DFT results

crystal, symmetry, system, method, remark, result, expt.
Cu2S, Fm-3m, -, PBEsol, -, a 5.478 Å; density ρ 6.432 g/cc; average nearest-neighbor distance ⟨d_NN⟩ 2.372 Å, "a = 5.725 Å (high digenite, cubic), density 5.6 g/cm³ (β, cubic CaF2 type)"
monoclinic PtNiGeSi, "P2₁/m, monoclinic", -, PBE, -, enthalpy of formation -0.49 eV atom⁻¹, -
HfTaSi2O8, C2/m, -, r2SCAN, doubtful, density of states N(E) averaged over approximately E_F ± 0.4 eV 0.086 states/eV per atom, -
monoclinic BaSrIn₂O₅ (barium strontium indium oxide), "Cc, monoclinic", -, PBE, -, a 17.36 Å; lattice parameter b 6.175 Å; c lattice constant 5.979 Å; density ρ 5.875 g/cc; average nearest-neighbor distance ⟨d_NN⟩ 2.212 Å; angle β between the conventional lattice vectors a and c 109.5 °, -
ZrTi5N6, C2/m, +1.5% uniaxial strain along [100], MS2, -, density of states N(E) averaged over approximately E_F ± 0.4 eV 0.404 states/eV per atom, -
tetragonal ordered Mg₀.₂₅Zn₀.₇₅O, "I-42m, tetragonal", (001)-plane biaxial strain: +2.4%, PBEsol, -, volume 11.9 Å3/atom, -
trigonal ordered Ga₀.₅Al₀.₅P₀.₈₇₅As₀.₁₂₅, "P3m1, trigonal", uniaxial [0001] strain of +1%, GFN1-xTB (tight binding), -, E_strain 0.885 meV atom⁻¹; applied uniaxial stress (σ > 0 for tension) 1.276 GPa, -
rhombohedral ordered Ge₁.₅Si₁.₅N₄, "R3, rhombohedral", -, mBJ, doubtful, orientationally averaged effective hole mass (harmonic average) 1.753 m_e, -
monoclinic ordered In₀.₅Ga₀.₅AlO₃, "Cm, monoclinic", (100)-plane biaxial strain: -3%, PBE+D4, -, calculated energy gap 2.75 eV, -
orthorhombic PbSnO₂ (lead tin oxide), "Cmc2₁, orthorhombic", external pressure of 3 GPa, PBE+rVV10L, doubtful, orientationally averaged effective hole mass (harmonic average) 1.918 m_e, -
tetragonal Sr₂ZrSnO₆ (strontium zirconium tin oxide), "I4/m, tetragonal", "(110) in-plane biaxial strain of +2%, no out-of-plane cell relaxation", PBEsol, -, average nearest-neighbor distance ⟨d_NN⟩ 2.194 Å; smallest first-neighbour distance of strontium 2.653 Å; first-shell Sr bond distance (max.) 2.885 Å, -
SnMoTe4, P2/m, -, rev-vdW-DF2, -, density of states N(E) averaged over approximately E_F ± 0.2 eV 0.659 states/eV per atom, -